Calculated properties

[Stillinger-Weber (force field)] Cd2SSe [P3m1, #156], P3m1 ordered phase, 33% dissimilar pairs: V/N = 26.2 A^3/atom
[MACE-MPA-0 (machine-learned potential)] CrMoC2 [R-3m, #166], biaxial ε∥ = +2%, (0001) plane: V/N = 9.5 A^3/atom
[GFN1-xTB (tight binding)] NbSSe [P-6m2], +0.75% biaxial strain in the (0001) plane: V/N = 16.5 A^3/atom
[MACE-MPA-0 (machine-learned potential)] Cs4LiAgV2O8 [Cm, #8], +1.5% uniaxial strain parallel to [100]: V/N = 21.3 A^3/atom